Formula & System & Theory & Remark & Result \\
\hline
Al(N,N'-diisopropylacetamidinate)(CH$_{3}$)$_{2}$* → Al(CH$_{3}$)$_{2}$* + N,N'-diisopropylacetamidinate* on Al-terminated NiAl(100) & iPr-amd: N,N'-diisopropylacetamidinate & rev-vdW-DF2 & - & length of the breaking Al-N bond in the transition state 3.30 Å; magnitude of the TS imaginary frequency with the slab atoms held fixed 89 1/cm; net Bader charge of the adsorbate at the transition state -3.04 e; ZPE(TS) − ZPE(reactant state) -0.06 eV \\
the reaction Al(dmap)* → Al* + dmap* on Al/Cu-terminated θ-CuAl2(101) & dmap: 1-dimethylamino-2-propoxide & rev-vdW-DF2 & the saddle has no imaginary mode on a rigid slab & length of the breaking Al-N bond in the transition state 3.16 Å; net Bader charge of the adsorbate at the transition state -0.66 e; ZPE(TS) − ZPE(reactant state) -0.06 eV \\